| Compound | Space group | System | Functional | Result | lab value |
|---|---|---|---|---|---|
| orthorhombic IrPtP4 | Pbca | - | HSE06 | calculated band gap 1.28 eV | - |
| orthorhombic magnesium ditelluride (MgTe2) | Pbca | temperature: 600, bands: hse06, carriers: holes, doping: 19 | perturbation theory (r²SCAN) | electronic dielectric constant supplied to AMSET 8.7 | - |
| orthorhombic Ta3O7F | Cmmm | - | r2SCAN | V/N 12.1 Å3/atom | - |
| WSeS | P63mc | carriers: holes | PBEsol, with HSE06's band energies | acoustic scattering fraction of the p-type resistivity ρac/ρ (nearest 5%) 60 %; m*_DOS,h (HSE06 bands) 0.61 m₀ | - |
| cubic PaCoGe | F-43m | - | r2SCAN | net magnetic moment μ 0.00 μ_B/atom | - |
| rhombohedral MnSb2S4 | R-3m | - | HSE06 | calculated band gap 1.26 eV | MnSb2S4 (phase not stated): band gap 1.0 eV (600 to 750 K, thermal gap, electrical conductivity) |
| monoclinic InAsSe3 | Cm | - | r²SCAN+rVV10 | enthalpy of formation -0.39 eV/atom | - |
| trigonal HgMn2S3 | P3m1 | - | r2SCAN | V/N 22.9 Å3/atom | - |
| cubic LiCdSb | F-43m | - | r2SCAN | enthalpy of formation -0.48 eV/atom | - |
| monoclinic CuAl2Si2As5 | C2 | - | r2SCAN | shear elastic modulus 48 GPa; Young's modulus 121 GPa | - |
| ternary skutterudite Ge3Ir2Se3 | R-3 | - | strained cells' stresses (r²SCAN) | longitudinal (P-wave) modulus fed into AMSET 223 GPa | - |
| rhombohedral KAl8SnBi2Sb7 | R3m | - | r2SCAN | ρ_calc 4.59 g/cc; energy relative to competing phases 26 meV atom⁻¹; cohesive energy 3.14 eV/atom | - |
| tetragonal Zn2AuInTe4 | I-4 | - | r²SCAN+rVV10 | net magnetic moment μ 0.00 μ_B/atom | - |
| monoclinic Bi2In4S9 | P21/m | - | HSE06 | calculated band gap 2.47 eV | - |
| K2Na2ZnAs2 | R-3m | (10-11) surface | r²SCAN+rVV10 | E_surf 0.26 J m-2 | - |
| trigonal Ti2CH2 | P-3m1 | spin-orbit: if heavy | r2SCAN | r2SCAN electron-phonon resistivity at room temperature in the lowest-resistivity direction, including any SOC correction 8.00 uOhm cm; ρ_max/ρ_min over directions (r2SCAN, SOC-corrected where applicable) 1.01; phonon-limited electrical resistivity at 77 K from the Ziman formula 0.35 uOhm cm; (1/ρ)(dρ/dT) of the phonon-limited resistivity at room temperature in r2SCAN with any SOC correction 0.515 % per K; Drude relaxation time at room temperature (r2SCAN, with any spin-orbit correction) 41.8 fs; Drude plasma energy at the r2SCAN level, with any correction for the spin-orbit interaction 3.82 eV | - |